Simulation summary

At the PBE+D3(BJ) level, W3MoS7Se in P3m1 (+1% biaxial strain in the (0001) plane) shows an energy relative to the unstrained cell of 3.120 meV/atom and a mean in-plane stress, positive in tension of 2.780 GPa. According to PET-OMAD-S (machine-learned potential), a sheet of BiSbTe3 (+1.6% biaxial strain in its plane) has an energy relative to the unstrained cell of 2.917 meV/atom and a mean in-plane stress, positive in tension of 0.892 N/m. At the EAM (force field) level, Al$_{5}$Ni$_{3}$ in P4/mmm (+1% isotropic strain within the (001) plane) (remark: doubtful: it relaxed to a cell whose proportions differ from the given one's by over 8%) shows an energy relative to the unstrained cell of 0.592 meV/atom and a mean in-plane stress, positive in tension of 0.703 GPa. According to PBE+D4, C in Fd-3m (-1.5% biaxial strain in the (111) plane) has an energy relative to the unstrained cell of 10.38 meV/atom and a mean in-plane stress, positive in tension of -20.26 GPa. According to EAM (force field), Ti$_{2}$W in I4/mmm (-1.5% isotropic strain within the (001) plane) (remark: doubtful: it relaxed to a cell whose proportions differ from the given one's by over 8%) has an energy relative to the unstrained cell of 2.709 meV/atom and a mean in-plane stress, positive in tension of -1.405 GPa. According to PBEsol, Nb3MoO8 in Cmmm (-3% biaxial strain in the (100) plane, other dimensions held) (remark: doubtful) has an energy relative to the unstrained cell of 47.39 meV/atom and a mean in-plane stress, positive in tension of -23.25 GPa. At the MEAM (force field) level, NiCo$_{7}$ in Pmm2 (+1.5% isotropic strain within the (001) plane) shows an energy relative to the unstrained cell of 5.220 meV/atom and a mean in-plane stress, positive in tension of 4.945 GPa. At the LDA level, HfSiC2 in R3m (+2.25% shear strain between [11-20] and [1-100]) shows an energy relative to the unstrained cell of 2.034 meV/atom and a shear stress of 2.271 GPa. According to PBEsol, ZnMgO$_{2}$ in R$\bar{3}$m (biaxially strained by +2.4% in the (0001) plane, cell otherwise fixed) has an energy relative to the unstrained cell of 13.07 meV/atom and a mean in-plane stress, positive in tension of 9.081 GPa. At the PBEsol level, Pb2ZrTiO6 in Pmm2 (+1% biaxial strain in the (001) plane) shows an energy relative to the unstrained cell of 1.598 meV/atom and a mean in-plane stress, positive in tension of 1.906 GPa. At the SevenNet-l3i5+D3(BJ) (machine-learned potential) level, AlGa$_{2}$As$_{3}$ in I$\bar{4}$m2 ([110] axis strained by +3%, remaining dimensions unchanged) shows an energy relative to the unstrained cell of 5.899 meV/atom and a uniaxial stress, positive in tension of 2.765 GPa. At the PET-MAD-S 1.6 (machine-learned potential) level, Ga3AlN4 in P3m1 (+3% biaxial strain in the (0001) plane, other dimensions held) shows an energy relative to the unstrained cell of 28.51 meV/atom and a mean in-plane stress, positive in tension of 12.87 GPa.